Calculated properties

Formula; Symmetry; System; measured; Method; Remark; Result
YSc2AlN4; R3m; (11-20) surface, 4.8 Å film; -; MACE-MPA-0 (machine-learned potential); -; surface energy 2.1 J m⁻²
monoclinic TaNbTiVO8; Cm; -; -; HSE06 hybrid DFT; -; calculated electronic band gap 0.0 eV
C54 TiSi2(010) surface; Fddd; film 6.1 angstroms in thickness; -; DFT (PBEsol); -; near-Fermi-level density of states (DOS, window half-width ≈ 0.2 eV) 0.626 states/eV per atom
hexagonal SnSi; P63mc; -; -; PET-OMAD-S (machine-learned potential); -; "frequency of the highest optical mode at Γ in the computed cell 337.6 cm⁻¹; mixing enthalpy (reference states: Si and Sn, both in space group P63/mmc) 137.9 meV/atom"
Pd4Te7S; R3; -; -; PET-OMat-S (machine-learned potential); -; "Hill-averaged shear modulus G_H 13.02 GPa; VRH Young's modulus 36.67 GPa; frequency of the highest optical mode at Γ in the computed cell 225.0 cm⁻¹"
rhombohedral InGaAl2Se6; R3; neutral point defect H(i), 30-atom supercell, referenced to the pure elements; -; MACE-MPA-0 (machine-learned potential); -; energy of formation 0.2 eV
In2GaAlSb4; Cm; (010) surface, 6.8 Å film; -; PW91; -; E_vac − E_VBM 4.6 eV
willemite-II Si3N4; -; -; Si3N4 (amorphous): band gap = 5.0 eV (approximate value); WC; -; calculated electronic band gap 4.0 eV
monoclinic Sb4AsTe4Br; Cm; -; -; HSE06 hybrid DFT; doubtful: the step to a band edge, which was taken from another method's bands, may not hold here; calculated smallest direct gap 0.347 eV
WMoO6; Pm; sheet, 2 layers; -; HSE06@PBE; doubtful; electron affinity 6.5 eV
Mo4S5Se3; P3m1; Bi substituting for Mo (site 1 of 4), 1 in 12; -; vdW-DF; doubtful; "net spin magnetic moment per cell 0.478 Bohr magnetons; maximum local spin moment 0.198 Bohr magnetons"
trigonal BiTeI; P3m1; sheet, 1 ML; -; PBE+D3(BJ); -; heat of formation -0.4 eV atom⁻¹